First-principles data

With harmonic transition-state theory on rev-vdW-DF2, we obtain for the dissociation of adsorbed Si3H8 into adsorbed SiH3SiH2 and SiH3 on the Si-terminated Mo3Si(110) surface precovered with 8.9 silicon atoms per nm² (1.35 nm² cell) (remark: this method missed its lab check on clean surfaces' barriers) a log10 of the forward rate coefficient in s⁻¹ at 200 °C of 3.7, a log10 of the forward rate coefficient in s⁻¹ at 300 °C of 5.1, a log10 of the forward rate coefficient in s⁻¹ at 400 °C of 6.1, a log10 of the backward rate constant in site⁻¹ s⁻¹ at 300 °C and unit coverages of -4.6 and a log10 of the probability of reaction per surface impingement from the gas at 300 °C of -6.3.
Calculations on the reaction Ru(C2H5)Cp(CO)2* → Ru(C2H5)(CO)2* + (Cp)* on Ru(0001) precovered with 5.0 C2H5 per nm² (1.59 nm² cell) with harmonic transition-state theory on optB88-vdW//rev-vdW-DF2 (remark: the same calculation in rev-vdW-DF2 missed its lab check on clean surfaces' barriers; the layer rearranges into a higher form than its reference, and a lower one may exist; the search may have missed a lower arrangement of the layer; only an estimate, as no saddle converged; may be too fast, as any rise to the separated fragments isn't counted) yield a log10 of the forward rate coefficient in s⁻¹ at 200 °C of -2.7, a log10 of the forward rate coefficient in s⁻¹ at 300 °C of 0.6, a log10 of the forward rate coefficient in s⁻¹ at 400 °C of 3.0 and a base-10 logarithm of the reaction probability per incident gas molecule at 300 °C, if not blocked by the layer of -8.8.
Calculations on the reaction Ir(EtCp)(cod)* → Ir(EtCp)* + cod* on Ir(111) precovered with 1.2 (EtCp) per nm² (1.61 nm² cell, cod: 1,5-cyclooctadiene) with harmonic transition-state theory on optB88-vdW//rev-vdW-DF2 (remark: the same calculation in rev-vdW-DF2 missed its lab check on clean surfaces' barriers; a lower path, on which other bonds change too, may exist; DFT didn't follow the whole path; may be too fast, as any rise to the separated fragments isn't counted) yield a log10 of the forward rate coefficient in s⁻¹ at 200 °C of -9.2, a log10 of the forward rate coefficient in s⁻¹ at 300 °C of -5.3, a log10 of the forward rate coefficient in s⁻¹ at 400 °C of -2.6 and a base-10 logarithm of the reaction probability per incident gas molecule at 300 °C, if not blocked by the layer of -9.1.
Calculations on SiF2N(CH3)2* → N(CH3)2* + SiF2* on the Si-terminated ZrSi2(021) surface (c < a < b) with harmonic transition-state theory on optB88-vdW//rev-vdW-DF2 (remark: the same calculation in rev-vdW-DF2 missed its lab check on barriers) yield a log10 of the forward rate coefficient in s⁻¹ at 200 °C of 4.9, a log10 of the forward rate coefficient in s⁻¹ at 300 °C of 6.2, a log10 of the forward rate coefficient in s⁻¹ at 400 °C of 7.2 and a log10 of the backward rate constant in site⁻¹ s⁻¹ at 300 °C and unit coverages of 4.4.
With harmonic transition-state theory on optB88-vdW//rev-vdW-DF2, we obtain for the reaction Si3H8* → SiH3SiH2SiH2* + H* on Si-terminated NbSi2(10-12) precovered with 6.5 Br per nm² (1.53 nm² cell) (remark: the same calculation in rev-vdW-DF2 missed its lab check on clean surfaces' barriers; the surface itself rearranges; an adsorbed state may be short-lived; the layer rearranges into a higher form than its reference, and a lower one may exist; the barrier may be far too high, as the top wasn't joined to the reactant; getting through the layer probably has a higher barrier; no saddle, as the path falls straight to the products) a log10 of the forward rate coefficient in s⁻¹ at 200 °C of 4.7, a log10 of the forward rate coefficient in s⁻¹ at 300 °C of 5.8, a log10 of the forward rate coefficient in s⁻¹ at 400 °C of 6.6 and a log10 of the backward rate constant in site⁻¹ s⁻¹ at 300 °C and unit coverages of 8.3.
With harmonic transition-state theory on RPBE//rev-vdW-DF2, we obtain for the reaction RhCl3* → RhCl2* + Cl* on Si-terminated MnP-type RhSi(011) (axes b < a < c) precovered with 15.2 H per nm² (1.58 nm² cell) (remark: an adsorbed state may be short-lived; the saddle has no imaginary mode on a rigid slab; may be too fast, as any rise to the separated fragments isn't counted) a log10 of the forward rate coefficient in s⁻¹ at 200 °C of 1.9, a log10 of the forward rate coefficient in s⁻¹ at 300 °C of 3.7 and a log10 of the forward rate coefficient in s⁻¹ at 400 °C of 5.0.
With harmonic transition-state theory on RPBE//rev-vdW-DF2, we obtain for the decomposition of SiH3CH3* into SiH2CH3* and H* over Si-terminated C54 TiSi2(111) with CH3 preadsorbed at 10.3 × 10¹⁴ cm⁻² (1.36 nm² cell) (remark: the surface itself rearranges; the layer rearranges into a lower form than its reference; the layer has a lower arrangement that the search missed; the barrier may be too high, as the path starts above the reactants' lowest state; counts from the reactant's rearranged layer; may include a further rebuilding of the surface; the reactant is unbound in this method, so this means little) a log10 of the forward rate coefficient in s⁻¹ at 200 °C of -23.5, a log10 of the forward rate coefficient in s⁻¹ at 300 °C of -17.6 and a log10 of the forward rate coefficient in s⁻¹ at 400 °C of -13.4.
Calculations on the decomposition of chemisorbed or physisorbed AlH3Cl to surface-bound AlH3 and Cl on Al/Ru-terminated RuAl(110) with harmonic transition-state theory on rev-vdW-DF2 (remark: this method missed its lab check on barriers; the saddle is mainly another motion than the bond's breaking) yield a log10 of the forward rate coefficient in s⁻¹ at 200 °C of 11.1, a log10 of the forward rate coefficient in s⁻¹ at 300 °C of 11.4, a log10 of the forward rate coefficient in s⁻¹ at 400 °C of 11.6 and a log10 of the backward rate constant in site⁻¹ s⁻¹ at 300 °C and unit coverages of 8.1.
With harmonic transition-state theory on rev-vdW-DF2, we obtain for the reaction Rh(cod)(Cp)* + O* → Rh(cyclo[CCHCHCHCH])(cod)* + OH* on Rh(100) (cod: 1,5-cyclooctadiene) (remark: this method missed its lab check on barriers) a log10 k_fwd (s⁻¹ per site, unit coverages) at 200 °C of 4.8, a log10 k_fwd (s⁻¹ per site, unit coverages) at 300 °C of 6.1 and a log10 k_fwd (s⁻¹ per site, unit coverages) at 400 °C of 7.0.
Calculations on the reaction Cu(P(CH3)3)(acac)* → Cu(CH3C(O)CHC(CH2)O)(P(CH3)3)* + H* on Al-terminated θ-CuAl2(001) precovered with 5.5 C2H5 per nm² (1.83 nm² cell, acac: acetylacetonate) with harmonic transition-state theory on r²SCAN+rVV10//rev-vdW-DF2 (remark: the same calculation in rev-vdW-DF2 missed its lab check on clean surfaces' barriers; the surface itself rearranges; an adsorbed state may be short-lived; it may split as it lands; the layer rearranges into a higher form than its reference, and a lower one may exist; may be too fast, as any rise to the separated fragments isn't counted) yield a log10 of the forward rate coefficient in s⁻¹ at 200 °C of -0.4, a log10 of the forward rate coefficient in s⁻¹ at 300 °C of 1.2 and a log10 of the forward rate coefficient in s⁻¹ at 400 °C of 2.3.
With harmonic transition-state theory on RPBE//rev-vdW-DF2, we obtain for SiH2Cl2* scission to SiHCl2* + H* on Si-terminated CoSi2 (111) precovered by 4.0 C5H5 (Cp) nm⁻² (1.49 nm² cell) (remark: the layer has a lower arrangement that the search missed; the layer rearranges into a higher form than its reference, and a lower one may exist; the reactant is unbound in this method, so this means little) a log10 of the forward rate coefficient in s⁻¹ at 200 °C of -7.7, a log10 of the forward rate coefficient in s⁻¹ at 300 °C of -4.5 and a log10 of the forward rate coefficient in s⁻¹ at 400 °C of -2.2.
With harmonic transition-state theory on RPBE//rev-vdW-DF2, we obtain for HCOOH* + F* → HCOO* + HF* on Mo(321) (10.8 F/nm² precoverage) (1.11 nm² cell) a log10 k_fwd (s⁻¹ per site, unit coverages) at 200 °C of 0.5, a log10 k_fwd (s⁻¹ per site, unit coverages) at 300 °C of 2.4, a log10 k_fwd (s⁻¹ per site, unit coverages) at 400 °C of 3.9 and a log10 of the backward rate constant in site⁻¹ s⁻¹ at 300 °C and unit coverages of 2.0.
Calculations on the SiF2CH3* fragmentation step giving CH3* + SiF2* on a Ti5Si3(0001) slab with an Si/Ti mixed termination with harmonic transition-state theory on optB88-vdW//rev-vdW-DF2 (remark: the same calculation in rev-vdW-DF2 missed its lab check on barriers; the program warned about an electronic state) yield a log10 of the forward rate coefficient in s⁻¹ at 200 °C of -3.0, a log10 of the forward rate coefficient in s⁻¹ at 300 °C of -0.1, a log10 of the forward rate coefficient in s⁻¹ at 400 °C of 1.9 and a log10 of the backward rate constant in site⁻¹ s⁻¹ at 300 °C and unit coverages of -2.2.
Calculations on cleavage of hydrogen from surface-bound CHCHNH, with CHCHN and H both staying adsorbed, on NiAl(100) terminated by aluminum with harmonic transition-state theory on optB88-vdW//rev-vdW-DF2 (remark: the same calculation in rev-vdW-DF2 missed its lab check on barriers) yield a log10 of the forward rate coefficient in s⁻¹ at 200 °C of 0.8, a log10 of the forward rate coefficient in s⁻¹ at 300 °C of 3.0, a log10 of the forward rate coefficient in s⁻¹ at 400 °C of 4.5 and a log10 of the backward rate constant in site⁻¹ s⁻¹ at 300 °C and unit coverages of -0.8.
With harmonic transition-state theory on RPBE//rev-vdW-DF2, we obtain for adsorbed H2 reacting with adsorbed Cl to give adsorbed HCl plus adsorbed H on the Al/Co-terminated (110) surface of CoAl precovered with 7.7 Cl per nm² (0.91 nm² cell) (remark: it may split as it lands; DFT didn't follow the whole path) a log10 k_fwd (s⁻¹ per site, unit coverages) at 200 °C of -0.2, a log10 k_fwd (s⁻¹ per site, unit coverages) at 300 °C of 1.6 and a log10 k_fwd (s⁻¹ per site, unit coverages) at 400 °C of 2.8.
Calculations on the reaction AlCpCl2* → AlCpCl* + Cl* on Al-terminated D023-ZrAl3(110) with harmonic transition-state theory on RPBE//rev-vdW-DF2 yield a log10 of the forward rate coefficient in s⁻¹ at 200 °C of 12.3, a log10 of the forward rate coefficient in s⁻¹ at 300 °C of 12.4, a log10 of the forward rate coefficient in s⁻¹ at 400 °C of 12.4, a log10 of the backward rate constant in site⁻¹ s⁻¹ at 300 °C and unit coverages of 10.7 and a log10 of the probability of reaction per surface impingement from the gas at 300 °C of 0.0.
Calculations on the reaction Ni(CH2CHCH2)2* → Ni(CH2CHCH2)(CH2CHCH)* + H* on Ni/Si-terminated NiSi(111) precovered with 5.2 Cl per nm² (1.16 nm² cell) with harmonic transition-state theory on optB88-vdW//rev-vdW-DF2 (remark: the same calculation in rev-vdW-DF2 missed its lab check on clean surfaces' barriers; the layer rearranges into a higher form than its reference, and a lower one may exist; the barrier may be too high, as the path starts above the reactants' lowest state; the search may have missed a lower arrangement of the layer; may be too fast, as any rise to the separated fragments isn't counted) yield a log10 of the forward rate coefficient in s⁻¹ at 200 °C of 0.3, a log10 of the forward rate coefficient in s⁻¹ at 300 °C of 2.4 and a log10 of the forward rate coefficient in s⁻¹ at 400 °C of 3.9.
With harmonic transition-state theory on optB88-vdW//rev-vdW-DF2, we obtain for the reaction Mo((CH3)3CN)2(N(CH3)2)2* → Mo(CH3C(CH2)(CH3)N)((CH3)3CN)(N(CH3)2)2* + H* on Si-terminated tetragonal MoSi2(112) precovered with 1.8 (CH3)3CN per nm² (1.65 nm² cell) (remark: the same calculation in rev-vdW-DF2 missed its lab check on clean surfaces' barriers; the surface itself rearranges; may be too fast, as any rise to the separated fragments isn't counted) a log10 of the forward rate coefficient in s⁻¹ at 200 °C of -7.2, a log10 of the forward rate coefficient in s⁻¹ at 300 °C of -3.6, a log10 of the forward rate coefficient in s⁻¹ at 400 °C of -1.1 and a base-10 logarithm of the reaction probability per incident gas molecule at 300 °C, if not blocked by the layer of -14.6.
Calculations on the dissociation of adsorbed Ta(CH3)3Cl2 into adsorbed Ta(CH3)2Cl2 and CH3 on Si-terminated TaSi2(10-12) with 6.5 preadsorbed I atoms per nm² (1.53 nm² cell) with harmonic transition-state theory on optB88-vdW//rev-vdW-DF2 (remark: the same calculation in rev-vdW-DF2 missed its lab check on clean surfaces' barriers; the surface itself rearranges; an adsorbed state may be short-lived; the layer rearranges into a higher form than its reference, and a lower one may exist; the search may have missed a lower arrangement of the layer; only an estimate, as no saddle converged; may be too fast, as any rise to the separated fragments isn't counted) yield a log10 of the forward rate coefficient in s⁻¹ at 200 °C of -10.2, a log10 of the forward rate coefficient in s⁻¹ at 300 °C of -6.7 and a log10 of the forward rate coefficient in s⁻¹ at 400 °C of -4.2.
Calculations on the reaction SiH2I2* → SiH2I* + I* on Si-terminated IrSi(011) (axes b < a < c) precovered with 5.1 F per nm² (1.57 nm² cell) with harmonic transition-state theory on optB88-vdW//rev-vdW-DF2 (remark: the same calculation in rev-vdW-DF2 missed its lab check on clean surfaces' barriers; it may split as it lands) yield a log10 of the forward rate coefficient in s⁻¹ at 200 °C of 5.5, a log10 of the forward rate coefficient in s⁻¹ at 300 °C of 6.7 and a log10 of the forward rate coefficient in s⁻¹ at 400 °C of 7.6.
Calculations on Mo(HBr)(NH)Br* → Mo(NH)Br* + HBr* on the Mo/N-terminated β-Mo2N(001) surface with harmonic transition-state theory on optB88-vdW//rev-vdW-DF2 (remark: the same calculation in rev-vdW-DF2 missed its lab check on barriers; the program warned about an electronic state) yield a log10 of the forward rate coefficient in s⁻¹ at 200 °C of 6.3, a log10 of the forward rate coefficient in s⁻¹ at 300 °C of 7.4 and a log10 of the forward rate coefficient in s⁻¹ at 400 °C of 8.1.
Calculations on the reaction Hf(HN(CH3)2)(N(CH3)2)2(NH2)(Cp)* → Hf(N(CH3)2)2(NH2)(Cp)* + HN(CH3)2* on Hf/N-terminated HfN(100) with harmonic transition-state theory on RPBE//rev-vdW-DF2 (remark: only an estimate, as no saddle converged) yield a log10 of the forward rate coefficient in s⁻¹ at 200 °C of 13.0, a log10 of the forward rate coefficient in s⁻¹ at 300 °C of 13.1, a log10 of the forward rate coefficient in s⁻¹ at 400 °C of 13.1 and a log10 of the backward rate constant in site⁻¹ s⁻¹ at 300 °C and unit coverages of 4.9.
Calculations on the elementary step NH3* + O* → NH2* + OH* on HfSi(210) with Si termination (b < c < a setting) with harmonic transition-state theory on rev-vdW-DF2 (remark: this method missed its lab check on barriers) yield a log10 k_fwd (s⁻¹ per site, unit coverages) at 200 °C of -1.1, a log10 k_fwd (s⁻¹ per site, unit coverages) at 300 °C of 1.2, a log10 k_fwd (s⁻¹ per site, unit coverages) at 400 °C of 2.8 and a log10 of the backward rate constant in site⁻¹ s⁻¹ at 300 °C and unit coverages of 9.0.
With harmonic transition-state theory on rev-vdW-DF2, we obtain for the reaction TaBr* → Ta* + Br* on Al-terminated Al3Ta(110) precovered with 9.3 C per nm² (1.4 nm² cell) (remark: this method missed its lab check on clean surfaces' barriers; the surface itself rearranges; an adsorbed state may be short-lived; the layer has a lower arrangement that the search missed; the search may have missed a lower arrangement of the layer; may include a further rebuilding of the surface) a log10 of the forward rate coefficient in s⁻¹ at 200 °C of -2.9, a log10 of the forward rate coefficient in s⁻¹ at 300 °C of -0.2 and a log10 of the forward rate coefficient in s⁻¹ at 400 °C of 1.6.